DFT results

At the r²SCAN level, Liᵢ in diamond cubic Si (charge +1, Td symmetry, atom: the defect's Li, with 10 Si as neighbours) shows an ω_E (stiffest axis, all other atoms clamped) of 399 cm^-1, an Einstein wavenumber along the intermediate principal axis (all other atoms fixed) of 399 cm^-1, a lowest principal Einstein frequency of the atom with the rest of the lattice held fixed of 397 cm^-1 and an Einstein wavenumber ν̃_E in the stiffest direction with the remaining atoms held fixed (supercell of 64 sites, one k-point) of 401 cm^-1.

At the r²SCAN level, interstitial N next to interstitial N in monoclinic HfO2 (space group P21/c) (charge 0, C1 symmetry, atom: one of the defect's two N, with 1 N and 3 Hf as neighbours) shows an ω_E (stiffest axis, all other atoms clamped) of 1505 cm^-1, an Einstein wavenumber along the intermediate principal axis (all other atoms fixed) of 554 cm^-1 and a lowest principal Einstein frequency of the atom with the rest of the lattice held fixed of 320 cm^-1.

According to RPBE at r²SCAN's lattice, the (Ga_{Si}–Al_{Si}) defect complex in alpha-quartz SiO₂ (charge -1, C1 symmetry, atom: the defect's Al, with 4 O as neighbours) has an ω_E (stiffest axis, all other atoms clamped) of 576 cm^-1.

According to r²SCAN, the (Oᵢ–Fᵢ) defect complex in 4H-SiC (4H polytype, charge -1, Cs symmetry, atom: the defect's O, with 1 C and 2 Si as neighbours) has an ω_E (stiffest axis, all other atoms clamped) of 956 cm^-1, an Einstein wavenumber along the intermediate principal axis (all other atoms fixed) of 662 cm^-1 and a lowest principal Einstein frequency of the atom with the rest of the lattice held fixed of 265 cm^-1.